Simulation summary

Task: estimate the r²SCAN result for anatase-phase TiO2 (space group I41/amd) with 3.12% of the O atoms replaced by Cl (1.8×10²¹ cm⁻³) (periodic array of neutral dopants, at the undoped r2SCAN lattice, site symmetry m, no spin-orbit coupling) (remark: not checked against measurements).
Answer: relative band velocity at EF (doped/undoped, with the dopant-array band-folding correction) 0.82, spectral weight retained by the unfolded band at EF 86 %, fraction of the band's weight on chlorine at the Fermi surface 0.3 % and percentage contribution of the replaced atom to the undoped band at the Fermi level 0.1 %

Q: What does LAK on r²SCAN geometries give for F-doped Zn2SnO4 (P4122), 6.25% F_O, 3.1×10²¹ cm⁻³ (periodic array of neutral dopants, site beside 3 Zn and 1 Sn, at the undoped r2SCAN lattice, site symmetry 1, no spin-orbit coupling) (remark: not checked against measurements; another form is close in energy, and other methods may prefer it)?
A: The relative band velocity at EF (doped/undoped, with the dopant-array band-folding correction) is 0.96, the spectral weight retained by the unfolded band at EF is 94 %, the fraction of the band's weight on fluorine at the Fermi surface is 3.3 % and the percentage contribution of the replaced atom to the undoped band at the Fermi level is 3.4 %.

Task: estimate the TASK on r²SCAN geometries result for aluminum-doped InP (F-43m) with a dopant concentration of 3.1×10²⁰ atoms/cm³ (1.56% of the indium replaced) (periodic array of neutral dopants, at the undoped r2SCAN+rVV10 lattice, no spin-orbit coupling) (remark: not checked against measurements).
Answer: conduction-band velocity normalised to the undoped value, after correction for supercell folding, at the energy to which one electron per dopant would fill the band 0.99, spectral weight of the unfolded conduction band at the level corresponding to one electron per dopant 99 %, Al contribution to the conduction band at the energy reached by filling it with one electron per dopant 0.4 % and projected weight of the undoped conduction band on the atom to be replaced, at the level one electron per dopant would reach 0.8 %

Task: estimate the HSE06 on r²SCAN geometries result for Mn-doped InGaZnO4 (R3m, 11.1% of Zn sites substituted, 1.4×10²¹ cm⁻³) (crystal with Ga and Zn in separate layers, periodic array of neutral dopants, at the undoped r2SCAN lattice, no spin-orbit coupling) (remark: not checked against measurements).
Answer: conduction-band velocity normalised to the undoped value, after correction for supercell folding, at the energy to which one electron per dopant would fill the band 1, spectral weight of the unfolded conduction band at the level corresponding to one electron per dopant 99 %, Mn contribution to the conduction band at the energy reached by filling it with one electron per dopant 0.6 % and projected weight of the undoped conduction band on the atom to be replaced, at the level one electron per dopant would reach 0.9 %

Q: What does LAK on r²SCAN geometries give for InP (F-43m) with Y on 6.25% of the In sites (1.2×10²¹ cm⁻³) (periodic array of neutral dopants, at the undoped r2SCAN+rVV10 lattice, no spin-orbit coupling) (remark: not checked against measurements)?
A: The conduction-band velocity normalised to the undoped value, after correction for supercell folding, at the energy to which one electron per dopant would fill the band is 0.96, the spectral weight of the unfolded conduction band at the level corresponding to one electron per dopant is 69 %, the Y contribution to the conduction band at the energy reached by filling it with one electron per dopant is 7.9 % and the projected weight of the undoped conduction band on the atom to be replaced, at the level one electron per dopant would reach is 3.6 %.

Task: estimate the r²SCAN result for F-43m BAs with [Se_As] = 1.1×10²¹ cm⁻³ (3.12% of As sites) (periodic array of neutral dopants, at the undoped r2SCAN lattice, no spin-orbit coupling) (remark: not checked against measurements).
Answer: relative band velocity at EF (doped/undoped, with the dopant-array band-folding correction) 0.95, spectral weight retained by the unfolded band at EF 86 %, fraction of the band's weight on selenium at the Fermi surface 7.2 % and percentage contribution of the replaced atom to the undoped band at the Fermi level 1.7 %

Q: What does LAK on r²SCAN geometries give for Ce-doped Zn2SnO4 (P4122), 12.5% Ce_Zn, 3.1×10²¹ cm⁻³ (periodic array of neutral dopants, site beside 4 O, at the undoped r2SCAN lattice, no spin-orbit coupling) (remark: not checked against measurements; the mass is rough, as the band is strongly mixed)?
A: The relative band velocity at EF (doped/undoped, with the dopant-array band-folding correction) is 0.95.

Q: What does TASK on r²SCAN geometries give for beryllium-doped SiGe (F-43m) with a dopant concentration of 7.3×10²⁰ atoms/cm³ (3.12% of the germanium replaced) (ordered alloy, periodic array of neutral dopants, at the undoped r2SCAN lattice, no spin-orbit coupling) (remark: not checked against measurements)?
A: The relative band velocity at EF (doped/undoped, with the dopant-array band-folding correction) is 0.98, the spectral weight retained by the unfolded band at EF is 85 %, the fraction of the band's weight on beryllium at the Fermi surface is 4.7 % and the percentage contribution of the replaced atom to the undoped band at the Fermi level is 1.9 %.

Task: estimate the LAK on r²SCAN geometries result for F-43m GaSb with [C_Sb] = 1.1×10²¹ cm⁻³ (6.25% of Sb sites) (periodic array of neutral dopants, at the undoped r2SCAN+rVV10 lattice, no spin-orbit coupling) (remark: not checked against measurements).
Answer: relative band velocity at EF (doped/undoped, with the dopant-array band-folding correction) 0.94, spectral weight retained by the unfolded band at EF 85 %, fraction of the band's weight on carbon at the Fermi surface 1.2 % and percentage contribution of the replaced atom to the undoped band at the Fermi level 4.7 %

Task: estimate the TASK on r²SCAN geometries result for germanium-doped AlSb (F-43m) with a dopant concentration of 2.7×10²⁰ atoms/cm³ (1.56% of the aluminum replaced) (periodic array of neutral dopants, at the undoped r2SCAN+rVV10 lattice, no spin-orbit coupling) (remark: not checked against measurements).
Answer: conduction-band velocity normalised to the undoped value, after correction for supercell folding, at the energy to which one electron per dopant would fill the band 0.99, spectral weight of the unfolded conduction band at the level corresponding to one electron per dopant 94 %, Ge contribution to the conduction band at the energy reached by filling it with one electron per dopant 2.1 % and projected weight of the undoped conduction band on the atom to be replaced, at the level one electron per dopant would reach 0.6 %

Q: What does HSE06 on r²SCAN geometries give for Zn2SnO4 (P4122) with Mo on 12.5% of the Zn sites (3.1×10²¹ cm⁻³) (periodic array of neutral dopants, site beside 6 O, at the undoped r2SCAN lattice, no spin-orbit coupling) (remark: not checked against measurements)?
A: The relative band velocity at EF (doped/undoped, with the dopant-array band-folding correction) is 0.95, the spectral weight retained by the unfolded band at EF is 94 %, the fraction of the band's weight on molybdenum at the Fermi surface is 2.6 % and the percentage contribution of the replaced atom to the undoped band at the Fermi level is 1.8 %.

Task: estimate the TASK on r²SCAN geometries result for gallium-doped InP (F-43m) with a dopant concentration of 3.1×10²⁰ atoms/cm³ (1.56% of the indium replaced) (periodic array of neutral dopants, at the undoped r2SCAN+rVV10 lattice, no spin-orbit coupling) (remark: not checked against measurements).
Answer: conduction-band velocity normalised to the undoped value, after correction for supercell folding, at the energy to which one electron per dopant would fill the band 1.01, spectral weight of the unfolded conduction band at the level corresponding to one electron per dopant 98 %, Ga contribution to the conduction band at the energy reached by filling it with one electron per dopant 2.0 % and projected weight of the undoped conduction band on the atom to be replaced, at the level one electron per dopant would reach 0.8 %

Task: estimate the r²SCAN result for heavily beryllium-doped GaAlAs2 (P-4m2) with 12.5% aluminum-site substitution (1.4×10²¹ cm⁻³) (ordered alloy, periodic array of neutral dopants, at the undoped r2SCAN lattice, no spin-orbit coupling) (remark: not checked against measurements).
Answer: relative band velocity at EF (doped/undoped, with the dopant-array band-folding correction) 1.01, spectral weight retained by the unfolded band at EF 96 %, fraction of the band's weight on beryllium at the Fermi surface 1.9 % and percentage contribution of the replaced atom to the undoped band at the Fermi level 1.1 %

Task: estimate the HSE06 on r²SCAN geometries result for F-43m AlP with [Zn_Al] = 1.5×10²¹ cm⁻³ (6.25% of Al sites) (periodic array of neutral dopants, at the undoped r2SCAN lattice, no spin-orbit coupling) (remark: not checked against measurements).
Answer: relative band velocity at EF (doped/undoped, with the dopant-array band-folding correction) 1.02, spectral weight retained by the unfolded band at EF 74 %, fraction of the band's weight on zinc at the Fermi surface 5.7 % and percentage contribution of the replaced atom to the undoped band at the Fermi level 1.1 %